Simulation summary

Within r2SCAN+rVV10, pristine rutile TiO2(110) after adsorption of 2.6 HF/nm² (simulation cell with a 1.15 nm² cross-section parallel to the surface) (remark: a rebuilt layer, which a real surface needn't reach; from a provisional projection; sensitive to the slab's thickness) is found to have a mean ICOHP in the starting surface of the oxygen–titanium back bonds that remain intact, surface O subsequently bonded to 1 added H of -6.06 eV and an average O-Ti back-bond ICOHP after surface modification (unbroken bonds, surface O with 1 added H) of -3.57 eV.

Within r2SCAN+rVV10, a rearranged form of bare C54-TiSi2(001), after adsorbing 23.0 H per nm² (1.57 nm² cell) (remark: a rebuilt layer, which a real surface needn't reach; from a provisional projection) is found to have an avg. ICOHP(Si–Ti) before modification (intact back bonds, lifted surface Si bound to 3 added H) of -1.87 eV and a ⟨ICOHP⟩ of intact Si–Ti back bonds after modification (lifted surface Si carrying 3 added H) of -1.19 eV.